At the GFN1-xTB (tight binding) level, the point defect V_Si^0 in beta-tin elemental silicon (I4_1/amd) (32 atoms/cell) shows a density of states within about 0.4 eV of the Fermi level of 0.510 states/eV per atom.

According to DFT (PBE), the point defect B_i^0 in trigonal TaNb4CN4 (P3m1) (40 atoms/cell) has a density of states within about 0.4 eV of the Fermi level of 0.162 states/eV per atom.

At the DFT (PBE) level, a neutral B interstitial in HfTiGeSi3 (C2) (36-atom cell) shows a density of states within about 0.4 eV of the Fermi level of 0.296 states/eV per atom.

According to DFT-LDA, the point defect Fe_Cu in tetragonal Au3Cu (P4/mmm) (1/8 substitution) has a density of states within about 0.4 eV of the Fermi level of 0.369 states/eV per atom, a spin polarisation near the Fermi level of -25.08 %, a net spin moment of the cell of 3.15 μB and a largest spin moment on one atom of 3.021 μB.

At the DFT (PBE) level, the point defect Ge_Ga in tetragonal Cu2MnGaTe4 (I-4) (1/4 substitution) shows a density of states within about 0.4 eV of the Fermi level of 0.291 states/eV per atom, a spin polarisation near the Fermi level of 61.45 %, a net spin moment of the cell of 16.92 μB and a largest spin moment on one atom of 3.867 μB.

At the AM05 level, As substituting for Si in Ge7Si (R3) (1 in 4) (remark: doubtful) shows a density of states within about 0.4 eV of the Fermi level of 0.239 states/eV per atom.

According to DFT (PBE), the point defect Co_Fe in tetragonal FeCu4Al5 (P4/mmm) (1/4 substitution) has a density of states within about 0.4 eV of the Fermi level of 0.307 states/eV per atom.

At the r2SCAN meta-GGA level, a 2D form of NbW3Te6S2 shows a density of states within about 0.4 eV of the Fermi level of 0.396 states/eV per atom and an energy of mixing from W2Te3S and Nb2Te3S as such sheets of 15.07 meV/atom.